crystal & symmetry & method & remark & relative energy E$_{rel}$ (reference: Immm ordering) [meV atom⁻¹] \\
\hline
HfSnSi$_{2}$O$_{8}$ & Pmmm, no. 47 & r2SCAN & doubtful: it includes the strain energy of another functional's geometry & -7.174 \\